Computed values

Q: What does ωB97X-D3(BJ) give for gaseous SiCl(OH) (name: chloro(hydroxo)silicon)?
A: The Hirshfeld charge on the Si atom is 0.31 e, the Hirshfeld charge on the Cl atom is -0.18 e and the Hirshfeld charge on the hydroxo ligand is -0.13 e.